DFT results

crystal, space group, theory, remark, mixing enthalpy with respect to C2/m HfO2 and C2/m TiO2 [meV per atom]
HfTi2O6, No. 5, HSE06, doubtful: it includes the strain energy of another functional's geometry, 18.84